At the PET-MAD-S 1.6 (machine-learned potential) level, K₂LiOCl (space group P4/mmm) shows an elastic modulus C44 of 13.21 GPa, an isotropic Poisson ratio (VRH) of 0.251, a speed of sound (longitudinal, polycrystalline) of 5.133 km s⁻¹, a S-wave velocity of the polycrystalline material of 2.959 km s⁻¹ and a Debye temperature from elastic constants of 353.8 K. According to PBEsol, TaNbAgNi (space group P4mm) has an elastic modulus C44 of 71.99 GPa, an unscreened plasma energy averaged over polarisation directions of 3.567 eV, an in-plane Drude plasma frequency of 3.797 eV, a Drude plasma energy ħω_p along the c axis of 3.055 eV, a ρ × λ (directional average) of 13.66 10⁻¹⁶ Ω m² and a basal-plane ρλ of 12.38 10⁻¹⁶ Ω m². At the LDA level, SrAl₂Y (space group Fm3̄m) shows an elastic modulus C44 of 56.76 GPa, an isotropic Poisson ratio (VRH) of 0.246, a speed of sound (longitudinal, polycrystalline) of 4.928 km s⁻¹, a S-wave velocity of the polycrystalline material of 2.859 km s⁻¹ and a Debye temperature from elastic constants of 324.1 K. According to PET-OMAD-S (machine-learned potential), Ti₂MoAl (space group P4/mmm) has an elastic modulus C44 of 51.49 GPa, an isotropic Poisson ratio (VRH) of 0.324, a speed of sound (longitudinal, polycrystalline) of 5.923 km s⁻¹, a S-wave velocity of the polycrystalline material of 3.025 km s⁻¹ and a Debye temperature from elastic constants of 403.3 K. At the MACE-MPA-0 (machine-learned potential) level, B₇N₅As₂ (space group I4̄m2) (remark: doubtful: it relaxed to a cell whose proportions differ from the given one's by over 8%) shows an elastic modulus C44 of 211.9 GPa, an isotropic Poisson ratio (VRH) of 0.230, a theoretical Vickers hardness (Hv, empirical model) of 27.70 GPa, a speed of sound (longitudinal, polycrystalline) of 10.69 km s⁻¹, a S-wave velocity of the polycrystalline material of 6.330 km s⁻¹ and a Debye temperature from elastic constants of 1059 K. At the PET-OMAD-S (machine-learned potential) level, TiAg₂ (space group P6/mmm) shows an elastic modulus C44 of 20.42 GPa, an isotropic Poisson ratio (VRH) of 0.350, a speed of sound (longitudinal, polycrystalline) of 4.399 km s⁻¹, a S-wave velocity of the polycrystalline material of 2.110 km s⁻¹ and a Debye temperature from elastic constants of 277.4 K. According to SevenNet-0 (machine-learned potential), Pd4Cu3 (space group R3) has an elastic modulus C44 of 27.95 GPa, an isotropic Poisson ratio (VRH) of 0.406, a speed of sound (longitudinal, polycrystalline) of 4.370 km s⁻¹, a S-wave velocity of the polycrystalline material of 1.736 km s⁻¹ and a Debye temperature from elastic constants of 242.9 K. According to PET-OMAD-S (machine-learned potential), TlGaS2 (space group I4/mcm) has an elastic modulus C44 of 5.48 GPa, an isotropic Poisson ratio (VRH) of 0.303, a speed of sound (longitudinal, polycrystalline) of 2.853 km s⁻¹, a S-wave velocity of the polycrystalline material of 1.517 km s⁻¹ and a Debye temperature from elastic constants of 173.9 K. According to PBEsol, ScReNi₄ (space group F4̄3m) has an elastic modulus C44 of 53.22 GPa, a largest local spin magnetic moment μ_spin of 0.825 μB, an isotropic Poisson ratio (VRH) of 0.362, a speed of sound (longitudinal, polycrystalline) of 5.358 km s⁻¹, a S-wave velocity of the polycrystalline material of 2.491 km s⁻¹ and a Debye temperature from elastic constants of 361.6 K. At the PET-OMAD-S (machine-learned potential) level, CaLiSb (space group I4/mmm) shows an elastic modulus C44 of 13.94 GPa, an isotropic Poisson ratio (VRH) of 0.243, a speed of sound (longitudinal, polycrystalline) of 4.143 km s⁻¹, a S-wave velocity of the polycrystalline material of 2.413 km s⁻¹ and a Debye temperature from elastic constants of 271.9 K. Experiment gives CaMoO4 (I41/a) a longitudinal speed of sound of 5.634 km/s (293 K, Hill average from single-crystal elastic constants), a transverse speed of sound of 3.06 km/s (293 K, Hill average from single-crystal elastic constants) and a Debye temperature of 432.8 K (298 K, from elastic constants, Hill average from single-crystal elastic constants, ultrasonic pulse). Experiment gives CaMoO4 (tetragonal, I41/a) a Poisson's ratio of 0.286 (single crystal, 298 K, Hill average of single-crystal constants, adiabatic, ultrasonic pulse). At the PBEsol level, CaMoO₄ (calcium molybdenum oxide) (space group I4₁/amd) shows an elastic modulus C44 of 23.49 GPa, a max. Γ phonon freq. (computed cell) of 926.0 cm-1, an isotropic Poisson ratio (VRH) of 0.342, a speed of sound (longitudinal, polycrystalline) of 5.529 km s⁻¹, a S-wave velocity of the polycrystalline material of 2.713 km s⁻¹ and a Debye temperature from elastic constants of 369.7 K. According to PBEsol, CuV₂O₄ (space group Fd3̄m) (remark: not the ground state) has an elastic modulus C44 of 35.28 GPa, a largest local spin magnetic moment μ_spin of 1.073 μB, an isotropic Poisson ratio (VRH) of 0.401, a speed of sound (longitudinal, polycrystalline) of 6.342 km s⁻¹, a S-wave velocity of the polycrystalline material of 2.583 km s⁻¹ and a Debye temperature from elastic constants of 403.8 K. At the PET-OMAD-S (machine-learned potential) level, TiNbAl2 (space group P4/mmm) shows an elastic modulus C44 of 113.1 GPa and an isotropic Poisson ratio (VRH) of 0.276. According to PET-OMat-S (machine-learned potential), VCuSe₂ (space group P6₃mc) has an elastic modulus C44 of 42.15 GPa, an isotropic Poisson ratio (VRH) of 0.307, a speed of sound (longitudinal, polycrystalline) of 4.943 km s⁻¹, a S-wave velocity of the polycrystalline material of 2.610 km s⁻¹ and a Debye temperature from elastic constants of 333.4 K. According to LDA, PbZnTe₂ (space group P3m1) has an elastic modulus C44 of 7.69 GPa and an isotropic Poisson ratio (VRH) of 0.301. At the r2SCAN level, TaIrSn (space group F-43m) shows an elastic modulus C44 of 90.00 GPa, an isotropic Poisson ratio (VRH) of 0.316, a speed of sound (longitudinal, polycrystalline) of 4.756 km s⁻¹, a S-wave velocity of the polycrystalline material of 2.469 km s⁻¹ and a Debye temperature from elastic constants of 303.9 K. According to HSE06, TaNiSi (space group F4̄3m) has an elastic modulus C44 of 87.98 GPa, an isotropic Poisson ratio (VRH) of 0.321, a speed of sound (longitudinal, polycrystalline) of 5.623 km s⁻¹, a S-wave velocity of the polycrystalline material of 2.890 km s⁻¹ and a Debye temperature from elastic constants of 392.6 K. According to PET-MAD-S 1.6 (machine-learned potential), ZnLa₂N₂ (space group I4/mmm) has an elastic modulus C44 of 88.04 GPa, an isotropic Poisson ratio (VRH) of 0.222, a speed of sound (longitudinal, polycrystalline) of 5.440 km s⁻¹, a S-wave velocity of the polycrystalline material of 3.252 km s⁻¹ and a Debye temperature from elastic constants of 411.0 K. According to PET-OMat-S (machine-learned potential), CaCdBr2 (space group R-3m) (remark: doubtful: it relaxed to a cell whose proportions differ from the given one's by over 8%) has an elastic modulus C44 of 0.66 GPa, an isotropic Poisson ratio (VRH) of 0.357, a speed of sound (longitudinal, polycrystalline) of 2.093 km s⁻¹, a S-wave velocity of the polycrystalline material of 0.986 km s⁻¹ and a Debye temperature from elastic constants of 91.49 K. According to PBEsol, BaFeSeO₆ (space group P312) has an elastic modulus C44 of 38.51 GPa, a largest local spin magnetic moment μ_spin of 1.609 μB, an isotropic Poisson ratio (VRH) of 0.308, a speed of sound (longitudinal, polycrystalline) of 5.866 km s⁻¹, a S-wave velocity of the polycrystalline material of 3.089 km s⁻¹ and a Debye temperature from elastic constants of 433.8 K. At the PBEsol level, In2Ga2As3Sb (space group P3m1) shows an elastic modulus C44 of 22.03 GPa, an isotropic Poisson ratio (VRH) of 0.293, a theoretical Vickers hardness (Hv, empirical model) of 3.978 GPa, a speed of sound (longitudinal, polycrystalline) of 4.035 km s⁻¹, a S-wave velocity of the polycrystalline material of 2.184 km s⁻¹ and a Debye temperature from elastic constants of 242.2 K. According to SevenNet-0 (machine-learned potential), BaRh₂Ga₃ (space group P6/mmm) has an elastic modulus C44 of 33.91 GPa, an isotropic Poisson ratio (VRH) of 0.386, a speed of sound (longitudinal, polycrystalline) of 3.862 km s⁻¹, a S-wave velocity of the polycrystalline material of 1.667 km s⁻¹ and a Debye temperature from elastic constants of 207.3 K. At the PET-OMAD-S+D3(BJ) (machine-learned potential) level, BeHg4Se5 (space group I-4) shows an elastic modulus C44 of 25.85 GPa, an isotropic Poisson ratio (VRH) of 0.366, a speed of sound (longitudinal, polycrystalline) of 3.191 km s⁻¹, a S-wave velocity of the polycrystalline material of 1.465 km s⁻¹ and a Debye temperature from elastic constants of 168.3 K. At the PET-MAD-S 1.6+D3(BJ) (machine-learned potential) level, Cd₃ZnTe₄ (space group R3m) shows an elastic modulus C44 of 12.55 GPa, an isotropic Poisson ratio (VRH) of 0.341, a speed of sound (longitudinal, polycrystalline) of 3.268 km s⁻¹, a S-wave velocity of the polycrystalline material of 1.604 km s⁻¹ and a Debye temperature from elastic constants of 167.5 K.